DFT results

PdAgZnAl [P-43m] was studied in DFT-PBEsol, where its electronic DOS in a window of about ±0.4 eV centered on the Fermi energy equals 0.283 states/eV per atom, its Hill-averaged shear modulus GH equals 42.60 GPa, its Young's modulus (Voigt–Reuss–Hill average) equals 115.8 GPa, its maximum phonon frequency at Γ (simulation cell) equals 275.3 cm-1, its configurational energy (F-43m ordering taken as zero) equals -8.175 meV per atom and its Poisson's ratio from the Hill-averaged bulk and shear moduli equals 0.360.